First-principles data

compound; symmetry; case; experimental value; theory; result
Ba2PbSrTe4; No. 10; on the lattice of Ba2SrCaTe4; -; DFT-r2SCAN; bulk elastic modulus 37 GPa
Ge3SiTa2; No. 5; -; -; DFT-r2SCAN; DOS within ~0.2 eV of EF 0.269 states/eV per atom
AuScSn; No. 62; -; -; OFR2; "DOS within ~0.4 eV of EF 0.587 states/eV per atom; ΔE relative to P-62m 18.40 meV/atom"
O2Sb2Se; No. 71; -; -; optB88-vdW; DOS within ~0.2 eV of EF 0.059 states/eV per atom
Cr2NiS4; No. 12; -; -; DFT-PBEsol; formation energy from the elements -0.6 eV per atom
K2PRb; No. 123; P4/mmm order with 67% unlike pairs; -; DFT-r2SCAN; volume 36 Å^3/atom
PO2; I41/amd; -; -; DFT-HSE06; calculated band-gap energy 0.0 eV
stannite CdCu2S4Sn; -; +1% uniaxial strain along [110]; unstrained CdCu2S4Sn (I-42m): optical gap 1.37 eV; DFT (LDA); calculated band-gap energy 0.0 eV
As3Ga4Sb; No. 186; -; -; DFT-PBEsol; volume 24 Å^3/atom
C4CuN6; No. 136; on the lattice of MnC4N6; -; DD-RSH-CAM; calculated band-gap energy 7.0 eV
Pb3S2Te3Zn2; No. 44; -; -; DFT-HSE06; calculated smallest valence-to-conduction band gap at the same k-point 1.020 eV
Mo5TaW2; No. 131; -; -; DFT (LDA); DOS within ~0.4 eV of EF 0.506 states/eV per atom